Simulation summary

According to r2SCAN, interstitial Ar (Ar_i) diffusion in cubic scandium trialuminide [Pm-3m, No. 221] (resting state: Ar_Al + kicked-out Al, values at the highest TS for 3D diffusion, Ar coordination: 3 Al + 2 Sc, off-lattice host Al) has a nearest Ar–Al separation of 2.20 Å, a nearest Ar–Sc separation of 2.49 Å, a distance from Ar to the nearest ideal Al lattice site (vacant) of 1.08 Å and an Ar jump distance of 4.09 Å.